Computed values

According to a test of r2SCAN+rVV10's magnetic order (no splitting calculated), Ru2BaO5F2 (C2, #5) has an average altermagnetic spin splitting (HSE06) of 0.000 eV.
According to a study of an altermagnet's splitting in HSE06 (with r2SCAN's k-mesh correction), Ni(OH)2 (Pmn21) (remark: from a coarse k-mesh) has an average altermagnetic spin splitting (HSE06) of 0.078 eV.
According to a study of an altermagnet's splitting in HSE06 (with r2SCAN's k-mesh correction), ThNiSe3 (Pnma, #62) (remark: from a coarse k-mesh) has an average altermagnetic spin splitting (HSE06) of 0.042 eV.
According to a study of an altermagnet's splitting in HSE06 (with PBEsol's k-mesh correction), CuFeO5P (C2/c, #15) has an average altermagnetic spin splitting (HSE06) of 0.089 eV.
According to a test of r2SCAN's magnetic order (no splitting calculated), Cu3GdBa2O6 (P4/mmm, #123) has an average altermagnetic spin splitting (HSE06) of 0.000 eV.
According to a test of r2SCAN's magnetic order (no splitting calculated), MnBaO2 (P3_121, #152) has an average altermagnetic spin splitting (HSE06) of 0.000 eV.
According to a study of an altermagnet's splitting in HSE06 (with r2SCAN's k-mesh correction), ordered CoI1.5Cl0.5 (C2, #5) (remark: from a coarse k-mesh) has an average altermagnetic spin splitting (HSE06) of 0.086 eV.
At the a test of r2SCAN+rVV10's magnetic order (no splitting calculated) level, Mn2BeCs2Te4 (P4_2/mcm, #132) shows an average altermagnetic spin splitting (HSE06) of 0.000 eV.